NaAgI2 [P4/mmm], element: Ag by r2SCAN+rVV10 → lowest phonon frequency ω_min across Γ (acoustic modes excluded) and the cell-doubling q-points in vdW-inclusive r2SCAN -22 cm^-1
ordered RbBaSb0.5P0.5 [Cmm2], element: Ba by r2SCAN+rVV10 → lowest phonon frequency ω_min across Γ (acoustic modes excluded) and the cell-doubling q-points in vdW-inclusive r2SCAN 19 cm^-1
Rb2AgI [P4/mmm], element: Ag by r2SCAN+rVV10 → lowest phonon frequency ω_min across Γ (acoustic modes excluded) and the cell-doubling q-points in vdW-inclusive r2SCAN 15 cm^-1
CsTlAg2I4 [P4/mcc], element: Ag by r2SCAN+rVV10 → lowest phonon frequency ω_min across Γ (acoustic modes excluded) and the cell-doubling q-points in vdW-inclusive r2SCAN 19 cm^-1
Ag4CuI5 [I-4], element: Ag by r2SCAN+rVV10 → lowest phonon frequency ω_min across Γ (acoustic modes excluded) and the cell-doubling q-points in vdW-inclusive r2SCAN 15 cm^-1
SrCu2SiTe4 [I-42m], element: Cu by r2SCAN+rVV10 → lowest phonon frequency ω_min across Γ (acoustic modes excluded) and the cell-doubling q-points in vdW-inclusive r2SCAN 21 cm^-1
AgInSe2 [R3m], element: Ag by r2SCAN+rVV10 → lowest phonon frequency ω_min across Γ (acoustic modes excluded) and the cell-doubling q-points in vdW-inclusive r2SCAN 11 cm^-1